Computed values

Calculations on an O atom (bonded to 1 Ga at 1.88 Å and 3 Zn at 2.02 to 2.17 Å; 5.0 Å from the defect's centre; 5.8 Å into the amorphous InGaZn4O7 from the other interface) at an O vacancy (charge 0; 5.5 Å into the amorphous InGaZn4O7 from the interface) in a stack of bilayer of a-HfO2 on top of a-InGaZn4O7 with HSE06 ΔSCF (remark: atoms' shifts narrowly missed their lab check; one small model of the interface) yield a core-level O 1s binding-energy shift (relative to the same atom without the defect) of 0.27 eV.
Calculations on an O atom (bonded to 2 Ge at 1.73 to 1.79 Å with an angle of 136°; 3.6 Å from the defect's centre; 0.5 Å into the amorphous GeO2 from the interface) at a Ge dangling bond (backed by three Ge) (charge 0; spin moment 1 μB; 1.0 Å into the Ge from the interface) in a stack of Ge(111)–GeO2 interface with PBEsol ΔSCF on HSE06 geometries (remark: atoms' shifts narrowly missed their lab check; one small model of the interface; the mean of any spin-split line) yield a core-level O 1s binding-energy shift (relative to the mean line inside the amorphous GeO2 without the defect) of -0.90 eV.
With r2SCAN ΔSCF, we obtain for a Te-for-O substitution in monoclinic zirconia (P2_1/c) (charge +2, on the O site with 3 Zr at 2.05 to 2.16 Å, atom: O with 3 Zr at 2.14 to 2.30 Å and 1 Te at 2.20 Å, 2.2 Å from the defect) (remark: such values missed their lab check) a core-level O 1s binding-energy shift (relative to the same site in the perfect crystal) of 0.72 eV, a core-level O 1s binding-energy shift (relative to the mean over O's sites in the perfect crystal) of 0.49 eV, an initial-state part of the O 1s shift (relative to the same site in the perfect crystal) of 1.16 eV and a final-state (screening) part of the O 1s shift (relative to the same site in the perfect crystal) of -0.44 eV.
Calculations on an O atom (in C6H18N3O3Ti; bonded to 2 O) of the adsorbed product of the step O-Ti(NMe2)3* + O3 → O-Ti(NMe2)2(NMeCH2-OOOH)* (earlier: Ti(NMe2)4 binds at O-H and loses NMe2 as HNMe2) on hydroxylated anatase TiO2(001) at a terminal OH coverage of 4.7 nm⁻² (surface coverage 0.78 nm⁻²) with PBEsol ΔSCF on r2SCAN+rVV10 geometries (remark: not checked against measurements; the real surface's full reconstruction is left out; the product may have lower forms; less sure, as electrons probably drifted into a level that the hole pulls down) yield a core-level O 1s binding-energy shift (relative to O bonded to 2 O in gaseous O3) of -7.07 eV.
With r2SCAN ΔSCF on r2SCAN+rVV10 geometries, we obtain for an O atom (in CH2O; bonded to C, and to Si of the surface) of reacted HCHO (inserted into a surface Si-Si bond) on Si(100)-(2×1):Cl with Cl–Si–Si–Cl dimers (surface coverage 0.85 nm⁻²) (remark: not checked against measurements; other products may be lower) a core-level O 1s binding-energy shift (relative to O bonded to C in gaseous HCHO) of -2.09 eV, an initial-state part of the O 1s shift (relative to O bonded to C in gaseous HCHO) of 1.06 eV and a final-state (screening) part of the O 1s shift (relative to O bonded to C in gaseous HCHO) of -3.15 eV.
Calculations on an O atom (bonded to 2 Ga at 1.81 to 1.89 Å and 1 Zn at 1.92 Å; 3.8 Å from the defect's centre; 5.7 Å into the amorphous InGa3Zn2O8 from the other interface) at an O vacancy with added 2 H (charge +2; 5.9 Å into the amorphous InGa3Zn2O8 from the interface) in a stack of bilayer of a-HfO2 on top of a-InGa3Zn2O8 with HSE06 ΔSCF (remark: atoms' shifts narrowly missed their lab check; one small model of the interface; includes a wider rearrangement of the stack; atoms move off their sites; the passivant doesn't stay bonded at the defect) yield a core-level O 1s binding-energy shift (relative to the mean line inside the amorphous InGa3Zn2O8 without the defect) of -0.49 eV.
With LAK ΔSCF on r2SCAN geometries, we obtain for an O atom (neighbours Ga at 1.83 Å (which has 4 O), Ga at 1.86 Å (4 O), In at 2.15 Å (6 O)) in amorphous In-Ga oxide (In:Ga = 1:5) (defect-free, quenched sample 6) (remark: not checked against measurements; a learned potential made the glass) a core-level O 1s binding-energy shift (relative to its element's mean in the defect-free film) of 0.23 eV.
With PBEsol ΔSCF on r2SCAN geometries, we obtain for an Al-for-Hf substitution paired with Cu at an interstitial site in monoclinic hafnium oxide (P2_1/c) (charge 0, atom: O with 1 Al at 2.04 Å, 1 Cu at 2.10 Å and 2 Hf at 2.11 to 2.23 Å, 2.0 Å from the defect) (remark: such values missed their lab check) a core-level O 1s binding-energy shift (relative to the same site in the perfect crystal) of 0.00 eV and a core-level O 1s binding-energy shift (relative to the mean over O's sites in the perfect crystal) of -0.23 eV.
With HSE06 ΔSCF on r2SCAN geometries, we obtain for an O atom (neighbours In at 2.04 Å (which has 6 O), In at 2.08 Å (5 O), In at 2.23 Å (3 O); 2.43 Å from the defect) at an O vacancy with one H 2.8 Å away (charge -1; as H on metal; the missing O was bonded to 3 In; the metals nearest to the vacant site are In at 1.4 Å, Zn at 2.0 Å, Zn at 2.4 Å, In at 2.5 Å and Zn at 3.2 Å) in amorphous In-Zn oxide (In:Zn = 2:1) (remark: not checked against measurements; a learned potential made the glass; the structure isn't a minimum in HSE06; it may ionize in a larger cell; metals trap two of the electrons, and in HSE06 such forms are almost never as stable as charge +1; without the cell's charged background, about 0.2 eV higher per unit of positive charge) a core-level O 1s binding-energy shift (relative to its element's mean in the defect-free film) of -0.18 eV.
With HSE06 ΔSCF on r2SCAN geometries, we obtain for an O atom (neighbours Zn at 1.99 Å (which has 4 O), Zn at 2.00 Å (4 O), Zn at 2.06 Å (4 O), In at 2.20 Å (4 O); 2.74 Å from the defect) at an O vacancy (charge +2; the missing O was bonded to 1 In and 3 Zn; nearest metals Zn at 2.3 Å, Zn at 2.3 Å, Zn at 2.5 Å, In at 2.5 Å and Zn at 3.1 Å) in non-crystalline In-Zn oxide of metal composition In:Zn = 1:3 (remark: not checked against measurements; a learned potential made the glass; includes a lasting rearrangement of the glass; without the cell's charged background, about 0.2 eV higher per unit of positive charge) a core-level O 1s binding-energy shift (relative to its element's mean in the defect-free film) of 0.41 eV.
Calculations on an O atom (bonded to 1 Al at 1.82 Å, 1 Hf at 2.05 Å and 1 W at 2.12 Å; bonded to the added Al; 1.3 Å outside the electrode's outer plane) at Al on W's site (in the electrode's outer plane) in a stack of W(110)/a-HfO2/W(110) MIM structure with 6.2 added oxygen atoms per nm² with LAK ΔSCF on r2SCAN geometries (remark: atoms' shifts narrowly missed their lab check; one small model of the interface; the stack has a lower, rebuilt form) yield a core-level O 1s binding-energy shift (relative to the same atom without the defect) of -0.22 eV.
Calculations on an O atom (neighbours In at 2.08 Å (which has 5 O), In at 2.12 Å (5 O), In at 2.18 Å (5 O), In at 2.61 Å (6 O); 2.58 Å from the defect) at interstitial H (charge -1; as H on metal; nearest metals In at 1.9 Å, In at 1.9 Å, Ga at 2.3 Å, In at 3.2 Å and Ga at 3.3 Å) in non-crystalline In-Ga oxide of metal composition In:Ga = 2:1 with HSE06 ΔSCF on r2SCAN geometries (remark: not checked against measurements; a learned potential made the glass; usually not the lowest form at this charge; without the cell's charged background, about 0.2 eV higher per unit of positive charge) yield a core-level O 1s binding-energy shift (relative to its element's mean in the defect-free film) of -0.31 eV.
Calculations on an O atom (bonded to 2 Al at 1.71 to 1.76 Å with an angle of 128°; 3.6 Å from the defect's centre; 3.6 Å into the amorphous Al2O3 from the other interface) at an O vacancy (charge -2; 4.4 Å into the amorphous Al2O3 from the interface) in a stack of bilayer of a-Al2O3 on top of a-SiO2 with r2SCAN ΔSCF on HSE06 geometries (remark: atoms' shifts narrowly missed their lab check; one small model of the interface; includes a wider rearrangement of the stack) yield a core-level O 1s binding-energy shift (relative to the same atom without the defect) of -2.44 eV.
Calculations on a Sc-for-Hf substitution paired with a W-for-Hf substitution in HZO (Pc) (polar orthorhombic phase, Hf and Zr in alternate (001) planes, charge +1, atom: O with 1 W at 1.81 Å, 1 Zr at 2.36 Å and 1 Sc at 2.38 Å, 1.8 Å from the defect) with HSE06 ΔSCF on r2SCAN geometries (remark: such values missed their lab check) yield a core-level O 1s binding-energy shift (relative to the same site in the perfect crystal) of 1.18 eV and a core-level O 1s binding-energy shift (relative to the mean over O's sites in the perfect crystal) of 0.94 eV.
Calculations on an O atom (neighbours In at 2.08 Å (which has 5 O), In at 2.13 Å (5 O), In at 2.15 Å (6 O), In at 2.46 Å (6 O); 3.92 Å from the defect) at interstitial H (charge -1; as H on metal; nearest metals In at 2.1 Å, In at 2.2 Å, In at 2.4 Å, In at 2.5 Å and In at 3.2 Å) in amorphous In2O3 with LAK ΔSCF on r2SCAN geometries (remark: not checked against measurements; a learned potential made the glass; usually not the lowest form at this charge; includes a lasting rearrangement of the glass; without the cell's charged background, about 0.2 eV higher per unit of positive charge) yield a core-level O 1s binding-energy shift (relative to its element's mean in the defect-free film) of -0.23 eV.
With HSE06 ΔSCF on r2SCAN geometries, we obtain for an O atom (of a hydroxyl; neighbours Ga at 1.99 Å (which has 3 O), Zn at 2.01 Å (4 O), Zn at 2.08 Å (4 O); H at 1.033 Å; 1.03 Å from the defect) at interstitial H (charge -1; as a hydroxyl; nearest metals Ga at 2.4 Å, Zn at 2.5 Å, Zn at 2.5 Å, Zn at 2.7 Å and Zn at 2.7 Å) in non-crystalline Ga-Zn oxide of metal composition Ga:Zn = 1:2 (remark: a learned potential made the glass; metals trap two of the electrons, and in HSE06 such forms are almost never as stable as charge +1; includes a lasting rearrangement of the glass; without the cell's charged background, about 0.2 eV higher per unit of positive charge) a core-level O 1s binding-energy shift (relative to its element's mean in the defect-free film) of 0.98 eV.
Calculations on an O atom (bonded to 1 H at 0.98 Å and 2 In at 2.15 to 2.18 Å; bonded to the added H; 5.6 Å into the amorphous In2O3 from the interface) at Al on In's site with added H (charge +3; 4.1 Å into the amorphous In2O3 from the interface) in a stack of bilayer of a-HfO2 on top of a-In2O3 with PBEsol ΔSCF on HSE06 geometries (remark: atoms' shifts narrowly missed their lab check; one small model of the interface; includes a wider rearrangement of the stack) yield a core-level O 1s binding-energy shift (relative to the same atom without the defect) of 2.36 eV, an initial-state part of the O 1s shift (relative to the same atom without the defect) of 1.63 eV and a final-state (screening) part of the O 1s shift (relative to the same atom without the defect) of 0.73 eV.
With LAK ΔSCF on r2SCAN geometries, we obtain for an O atom (neighbours Ga at 1.89 Å (which has 4 O), Zn at 1.96 Å (4 O), In at 2.24 Å (5 O), Zn at 2.27 Å (5 O)) in amorphous 5:1:6 indium-gallium-zinc oxide (no defects, quench #6) (remark: not checked against measurements; a learned potential made the glass) a core-level O 1s binding-energy shift (relative to its element's mean in the defect-free film) of 0.42 eV.
With r2SCAN ΔSCF, we obtain for a F-for-O substitution paired with a Zn-for-Ga substitution in β-gallium oxide (C2/m) (charge 0, on the O site with 3 Ga at 1.84 to 1.94 Å and the Ga site with 4 O at 1.84 to 1.87 Å, atom: O with 2 Ga at 1.81 to 1.88 Å and 1 Zn at 1.87 Å, 1.9 Å from the defect) (remark: such values missed their lab check) a core-level O 1s binding-energy shift (relative to the same site in the perfect crystal) of -0.54 eV, a core-level O 1s binding-energy shift (relative to the mean over O's sites in the perfect crystal) of -0.42 eV, an initial-state part of the O 1s shift (relative to the same site in the perfect crystal) of -0.54 eV and a final-state (screening) part of the O 1s shift (relative to the same site in the perfect crystal) of 0.00 eV.
Calculations on a Ga-for-Si substitution paired with Cu at an interstitial site in low quartz (silica) (charge 0, atom: O with 1 Si at 1.61 Å, 1 Ga at 1.87 Å and 1 Cu at 2.01 Å, 1.9 Å from the defect) with HSE06 ΔSCF on r2SCAN geometries (remark: such values missed their lab check) yield a core-level O 1s binding-energy shift (relative to the perfect crystal) of -0.75 eV.
With HSE06 ΔSCF on r2SCAN geometries, we obtain for an O atom (neighbours In at 2.11 Å (which has 5 O), In at 2.21 Å (6 O), In at 2.36 Å (6 O), In at 2.45 Å (4 O); 3.62 Å from the defect) at an O vacancy holding one H (charge -1; as H on metal; the missing O was bonded to 1 In and 2 Ga; nearest metals Ga at 1.6 Å, In at 1.7 Å, Ga at 2.1 Å, In at 3.5 Å and In at 3.6 Å) in amorphous 4:1:1 indium-gallium-zinc oxide (remark: not checked against measurements; a learned potential made the glass; it may ionize in a larger cell; metals trap two of the electrons, and in HSE06 such forms are almost never as stable as charge +1; without the cell's charged background, about 0.2 eV higher per unit of positive charge) a core-level O 1s binding-energy shift (relative to its element's mean in the defect-free film) of -0.46 eV.
With r2SCAN ΔSCF, we obtain for a Si-for-Al substitution paired with an Y-for-Al substitution in α-alumina (charge +1, atom: O with 1 Si at 1.86 Å, 2 Al at 1.86 to 1.93 Å and 1 Y at 2.34 Å, 1.9 Å from the defect) (remark: such values missed their lab check) a core-level O 1s binding-energy shift (relative to the perfect crystal) of 0.46 eV, an initial-state part of the O 1s shift (relative to the perfect crystal) of 0.66 eV and a final-state (screening) part of the O 1s shift (relative to the perfect crystal) of -0.20 eV.
Calculations on an O atom (bonded to 3 Al at 1.76 to 2.08 Å; 4.8 Å from the defect's centre; 3.5 Å into the amorphous Al2O3 from the other interface) at an O vacancy (charge 0; 5.4 Å into the amorphous Al2O3 from the interface) in a stack of a-Al2O3/β-Ga2O3(-201) with r2SCAN ΔSCF on HSE06 geometries (remark: atoms' shifts narrowly missed their lab check; one small model of the interface; the glass has partly ordered; includes this model's interface dipole) yield a core-level O 1s binding-energy shift (relative to the mean line inside the β-Ga2O3 without the defect) of -0.15 eV.
With r2SCAN ΔSCF, we obtain for an O atom (neighbours In at 2.17 Å (which has 5 O), In at 2.27 Å (5 O), In at 2.28 Å (6 O), In at 2.39 Å (5 O); 2.44 Å from the defect) at interstitial H (charge -1; as H on metal; nearest metals In at 1.8 Å, In at 2.1 Å, In at 2.8 Å, In at 2.9 Å and In at 3.5 Å) in non-crystalline In-Ga oxide of metal composition In:Ga = 3:1 (remark: not checked against measurements; a learned potential made the glass; usually not the lowest form at this charge; without the cell's charged background, about 0.2 eV higher per unit of positive charge) a core-level O 1s binding-energy shift (relative to its element's mean in the defect-free film) of -0.34 eV.